We ran DFT (PBE) on In5P4As (R3m) (+1.5% biaxial strain in the (0001) plane) and found that its E(ε) − E(0) is 4.503 meV atom⁻¹ and its average of the two in-plane principal stresses (tension taken as positive) is 1.738 GPa.
When Sn5SSe2Te2 (Imm2) (+2% biaxial strain in the (100) plane) is calculated with DFT (PBEsol), the E(ε) − E(0) is 5.389 meV atom⁻¹ and the average of the two in-plane principal stresses (tension taken as positive) is 1.544 GPa.
We ran MACE-MPA-0 (machine-learned potential) on the tantalum cobalt germanide TaCo6Ge6 (P6/mmm) (+2% uniaxial strain along [1-100]) and found that its E(ε) − E(0) is 3.487 meV atom⁻¹ and its uniaxial stress (tension positive) is 4.256 GPa.
We ran GFN1-xTB (tight binding) on zincblende AlP (-0.8% biaxial strain in the (001) plane) and found that its E(ε) − E(0) is 0.890 meV atom⁻¹ and its average of the two in-plane principal stresses (tension taken as positive) is -0.843 GPa.
We ran MACE-MPA-0 (machine-learned potential) on ordered Cd0.25Zn0.75O (Pm) (-1% uniaxial strain along [010]) and found that its E(ε) − E(0) is 0.391 meV atom⁻¹ and its uniaxial stress (tension positive) is -0.940 GPa.
We ran DFT (PBEsol) on the copper cobalt titanium oxide CuCoTiO4 (Imma) (-1.5% biaxial strain in the (001) plane, other dimensions held) and found that its E(ε) − E(0) is 7.252 meV atom⁻¹ and its average of the two in-plane principal stresses (tension taken as positive) is -7.584 GPa.
When a sheet of tungsten molybdenum sulfide W2MoS6 (+1.6% uniaxial strain in its plane, at right angles to a shortest lattice vector) is calculated with DFT (PBE), the E(ε) − E(0) is 3.135 meV atom⁻¹ and the uniaxial membrane stress (negative in compression) is 2.119 N/m.
When Si3GeSn2 (Imm2) (+1% biaxial strain in the (001) plane) is calculated with GFN1-xTB (tight binding), the E(ε) − E(0) is 1.319 meV atom⁻¹ and the average of the two in-plane principal stresses (tension taken as positive) is 0.823 GPa.
When MoSeTe (P-6m2) (+1% biaxial strain in the (0001) plane) is calculated with DFT-LDA, the E(ε) − E(0) is 2.342 meV atom⁻¹ and the average of the two in-plane principal stresses (tension taken as positive) is 1.940 GPa.
We ran DFT (PBEsol) on the lead zirconium titanium oxide Pb2ZrTiO6 (Pmm2) (-0.75% biaxial strain in the (001) plane) and found that its E(ε) − E(0) is 0.822 meV atom⁻¹ and its average of the two in-plane principal stresses (tension taken as positive) is -1.233 GPa.
When the Sc-Cd compound ScCd4 (I4/m) (-2% uniaxial strain along [001]) is calculated with DFT (PBE) (remark: doubtful: it includes the strain energy of another functional's geometry), the E(ε) − E(0) is 5.338 meV atom⁻¹.
We ran PET-OMat-S (machine-learned potential) on ordered InP0.8Sb0.2 (R3m) (-1% biaxial strain in the (0001) plane) and found that its E(ε) − E(0) is 1.889 meV atom⁻¹ and its average of the two in-plane principal stresses (tension taken as positive) is -1.085 GPa.
When ordered Ge0.7Si0.3 (R3m) (+1% biaxial strain in the (11-20) plane, other dimensions held) is calculated with DFT (PBE), the E(ε) − E(0) is 2.148 meV atom⁻¹ and the average of the two in-plane principal stresses (tension taken as positive) is 1.670 GPa.
When the calcium strontium titanium oxide CaSrTi2O6 (Amm2) (-1% biaxial strain in the (001) plane) is calculated with PET-OMat-S (machine-learned potential), the E(ε) − E(0) is 2.512 meV atom⁻¹ and the average of the two in-plane principal stresses (tension taken as positive) is -3.350 GPa.
When the Ni-W compound NiW (Pmm2) (-0.5% biaxial strain in the (001) plane) is calculated with PET-OMat-S (machine-learned potential), the E(ε) − E(0) is 0.716 meV atom⁻¹ and the average of the two in-plane principal stresses (tension taken as positive) is -1.704 GPa.
When ordered Ga0.5Al0.5Sb (Cm) (+0.8% biaxial strain in the (001) plane) is calculated with PET-MAD-S 1.6 (machine-learned potential), the E(ε) − E(0) is 1.012 meV atom⁻¹ and the average of the two in-plane principal stresses (tension taken as positive) is 0.717 GPa.